Ta₂W₂Co (I4/mmm, tetragonal), on the lattice of Ta2W2Ru
functional: PBEsol
average DOS within approximately ±0.2 eV of the Fermi level: 0.748 states/eV per atom
near-EF spin polarization: 19.74 %
VRH shear modulus G: 85.06 GPa
VRH Young's modulus: 225.6 GPa
second-order elastic constant C11: 342.8 GPa
second-order elastic constant C12: 192.8 GPa

MnAu₆Ag₂ (C2/m, monoclinic), -2.4% biaxial strain in the (100) plane
functional: LDA
average DOS within approximately ±0.2 eV of the Fermi level: 0.301 states/eV per atom
largest local spin magnetic moment μ_spin: 4.089 Bohr magnetons

Nb₂V₃Mo (R3̄m, rhombohedral), -2% biaxial strain in the (0001) plane
functional: HSE06
remark: doubtful: the average over energy may be far from the value at the Fermi level itself, and can even change the other way
average DOS within approximately ±0.2 eV of the Fermi level: 0.372 states/eV per atom

MnFe₂Pt₂Ni₅ (P4/mmm, tetragonal), +0.5% uniaxial strain along [100]
functional: PBEsol
average DOS within approximately ±0.2 eV of the Fermi level: 1.286 states/eV per atom
near-EF spin polarization: -25.68 %
largest local spin magnetic moment μ_spin: 3.167 Bohr magnetons
strain-induced change in total energy: 0.233 meV per atom
uniaxial stress (+ tensile, − compressive): 1.176 GPa